First-principles data

compound	space group	case	method	result
Ca3AlN3	P21/c	(100) surface	r2SCAN	surface energy 1.03 J m⁻²
Ir₃NiO₆	P2/m	-	r2SCAN	G 88 GPa; Young's modulus 236 GPa
In₃Au₃Sr	Pmmn	-	r2SCAN+rVV10	B_0 78 GPa
MnNdSi	P4/nmm	-	r2SCAN	ΔH_f -0.62 eV/atom
SmBN2	R-3c	-	r2SCAN	G 77 GPa; Young's modulus 200 GPa
(31-1)-oriented monoclinic BiBaO₃ surface	C2/m	-	r2SCAN	surface energy 0.63 J m⁻²
epsilon-InSe	P-6m2	(10-13) surface	r2SCAN+rVV10	surface energy 0.63 J m⁻²
Sc₂Sr₂O₅	Pbam	-	r2SCAN	ΔH_f -3.45 eV/atom
(100)-oriented WLa₂N₃ surface	C2/m	-	r2SCAN	work function φ 1.71 eV
InSiS₃	P-31m	-	QSGW with the vertex	vertex-corrected QSGW band gap 2.51 eV; smallest direct gap in vertex-corrected quasiparticle self-consistent GW 3.38 eV
(114)-oriented Al₄RhLu₂Si₂ surface	I4/mmm	-	r2SCAN	work function φ 4.35 eV
(001)-oriented Pd₅TiSi surface	P4/mmm	-	r2SCAN	surface energy 1.80 J m⁻²